Calculated properties

Task: estimate the PBEsol on HSE06 geometries result for the F_O-Mg_Al complex in α-aluminum(III) oxide in R3̄c, No. 167 (charge -1, spin 1/2, about C1 symmetry, nucleus: F with 1 Al at 1.73 Å and 1 Mg at 1.94 Å, part of the defect, 2.62 Å from the atom with the most spin) (remark: this charge is never the stable one; in a test radical the isotropic part was over 25% off the all-electron value).
Answer: Fermi contact hyperfine constant for ¹⁹F 1543 MHz and anisotropic ¹⁹F hyperfine constant b (A∥ = a + 2b) 120 MHz

Q: What does r²SCAN with HSE06 band edges give for Taᵢ in wurtzite beryllium monoxide in P6₃mc, No. 186 (remark: a lower state may be missing; spin-orbit coupling matters here, and is left out; less sure for a partly filled d or f shell; an unsure finite-size correction; the host's gap may be too narrow; the guest may have taken a host atom's site)?
A: The transition level (5+/4+) above Ev is 2.34 eV, the transition level (5+/4+) below Ec is 7.23 eV, the transition level (4+/3+) above Ev is 2.90 eV and the transition level (4+/3+) below Ec is 6.66 eV.

Task: estimate the DFT-r2SCAN result for cleavage on the (111) plane of AlSb in F-43m (cut between atomic planes 2.67 Å apart, with Al outermost on one side and Sb on the other).
Answer: decohesion stress at 0.15 Å opening without atomic relaxation 6.68 GPa, decohesion stress at 0.3 Å opening without atomic relaxation 10.4 GPa, decohesion stress at 0.45 Å opening without atomic relaxation 12.3 GPa, decohesion stress at 0.6 Å opening without atomic relaxation 13.0 GPa, decohesion stress at 0.66 Å opening without atomic relaxation 13.1 GPa and decohesion stress at 0.8 Å opening without atomic relaxation 12.9 GPa

Task: estimate the r²SCAN with half a core hole result for an O atom (neighbours Zn at 2.07 Å (which has 3 O), Zn at 2.11 Å (5 O), Zn at 2.11 Å (4 O), Zn at 2.14 Å (4 O), In at 2.24 Å (6 O); 2.58 Å from the defect) at an O vacancy (charge 0; the missing O was bonded to 4 Zn; nearest metals Zn at 1.7 Å, Zn at 1.7 Å, Zn at 1.8 Å, Zn at 2.4 Å and Zn at 3.2 Å) in a-In-Zn-O (cation ratio In:Zn = 1:5) (broadening = 1 eV, energy calibrated to expt. ZnO peak) (remark: such values missed their lab check; a learned potential made the glass).
Answer: O K-edge absorption onset at a cross section of 0.25 Mb 531.72 eV, normalized first moment of the O K-edge XAS spectrum over 528–548 eV 538.42 eV, position of the 1st of 2 absorption peaks at the O K edge 533.9 eV and energy of the 2nd of 2 peaks in the O K-edge XANES 537.4 eV

Task: estimate the DFT-r2SCAN result for polar orthorhombic (Pca21) HfO2 with Gd on 12.5% of the cation sites and compensating vacancies on 3.12% of the O sites ((001) film at -2% biaxial strain, one quasi-random Hf28Gd4O62 cell, uniform polarization reversal with oxygen crossing the cation planes, through Pbcm) (remark: not checked against measurements).
Answer: energy barrier to polarisation reversal, ΔEb 192.7 meV per formula unit, total energy change on polarization reversal with the dopant configuration frozen 27.5 meV per formula unit and spontaneous polarisation along c, taken as half the switched charge 70.5 μC/cm²

Task: estimate the rev-vdW-DF2 result for CdI₂-type ZnBr₂ on ZrSe₂ in antiparallel AbC AcB stacking (stacking notation starts at the bottom, capitals mark anions, common in-plane lattice imposed on the layers) (remark: not checked against measurements).
Answer: VBM energy with the top-side vacuum level set to zero -5.594 eV and conduction-band minimum (CBM) measured from the upper-surface vacuum level -5.210 eV

Task: estimate the r²SCAN-D4//ωB97X-D3(BJ) result for the reactant complex of the gas-phase abstraction Ru(CH2CHCH2)2(cod) + OH → Ru(cyclo[CH2CH2CHCHCH2CHCHCH])(CH2CHCH2)2 + H2O (doublet; cod: 1,5-cyclooctadiene) (remark: not checked against measurements).
Answer: relative enthalpy ΔH at 298 K (isolated reactants taken as zero) -6.5 kJ mol⁻¹

Q: What does r²SCAN-D4//ωB97X-D3(BJ) give for the gas-phase silylation MgCp2 + SiH4 → Mg(SiH3)Cp + CpH (remark: not checked against measurements)?
A: The 298 K activation enthalpy for the singlet channel measured from the separated-reactant asymptote is 134.3 kJ mol⁻¹.